{"formula": "Sr5CaO6", "sg": "C2/m", "xc": "r²SCAN", "density [g/cm³]": 4.79, "energy above competing phases [meV/atom]": 17, "cohesive energy [eV/atom]": 5.33}